DFT results

TiW2NbSe8 (P-6m2); rVV10; density of states within about 0.4 eV of the Fermi energy 0.391 states/eV per atom; Hill-averaged shear modulus G<sub>H</sub> 25.19 GPa; Young's modulus E in the Hill approximation 64.23 GPa; C<sub>11</sub> 145.8 GPa; C<sub>12</sub> 43.88 GPa; C<sub>13</sub> 12.48 GPa
RaAgSF (P4/nmm); PBEsol (remark: without LO-TO splitting); top zone-centre optical mode 278 cm⁻¹
PdSO4 (C2/c), P substituting for O (site 2 of 2), 1 in 32; HSE06 (remark: doubtful: it includes the strain energy of another functional's geometry); substitutional energy 3.4 eV
Ba<sub>2</sub>RhNi (R3m), (11-20) surface plane, 6.4 Å thin film; BEEF-vdW; vacuum work function 2.6 eV
TaWReS<sub>6</sub>, chlorine replacing sulfur (next to 1 Re and 2 W) in a sheet, 1 of 30 replaced; HISS (remark: doubtful); CBM depth below vacuum 4.3 eV
FrAuSe (Cmcm); r²SCAN; theoretical widest band gap in the vicinity of the Fermi level 1.913 eV; theoretical ε(lowest unoccupied) − ε(highest occupied) 1.913 eV
CaNi<sub>3</sub>Al<sub>2</sub> (P6/mmm), barium replacing calcium, 1 of 6 replaced; r2SCAN+rVV10; substitutional energy 1.3 eV
beta1-Cu<sub>3</sub>Al (Fm-3m), antimony replacing aluminum, 1 of 8 replaced; HSE03; density of states within about 0.4 eV of the Fermi energy 0.235 states/eV per atom
GaAlB2P4 (Pm), neutral Al-on-Ga antisite, 64-atom cell; r2SCAN0; theoretical widest band gap in the vicinity of the Fermi level 2.020 eV; theoretical ε(lowest unoccupied) − ε(highest occupied) 2.020 eV
Sr2ScPt4Zn3 (C222), Cu substituting for Zn (5-fold site), 1 in 9; r2SCAN+D3(BJ) (remark: doubtful: it includes the strain energy of another functional's geometry); substitutional energy 0.8 eV
In<sub>4</sub>S<sub>2</sub>SeTe<sub>3</sub> (Imm2); SOGGA; density of states within about 0.4 eV of the Fermi energy 0.380 states/eV per atom
triclinic CuWO4 (P-1), Rh substituting for Cu, 1 in 4; BLYP (remark: not the ground state; doubtful: the moment doesn't fit the electron count, so bands are partly filled on this k-mesh); total magnetic moment per cell 1.356 Bohr magnetons; largest atomic spin magnetic moment 0.442 Bohr magnetons
BaAg<sub>2</sub>SnSe<sub>3</sub>Te (P1), mercury replacing silver (site 1 of 2), 1 of 8 replaced; MACE-MPA-0 (machine-learned potential); substitutional energy 0.1 eV
LiSrAs (Pnma); r2SCAN+rVV10; heat of formation -1.2 eV per atom
CoNiPtCu<sub>4</sub> (C2/c); PBEsol; mass per unit volume 11.50 g/cm3; mean nearest-neighbour distance 2.481 Å; lattice constant a 4.437 Å; unit-cell parameter b 17.71 Å; unit cell dimension c 4.446 Å; β angle of the conventional unit cell 110.4 deg
MnCu4In (P63mc), (10-10) surface, 4.2 Å film; HSE12 (remark: doubtful: the result may have an error that comes from the set-up or the analysis); largest atomic spin magnetic moment 4.527 Bohr magnetons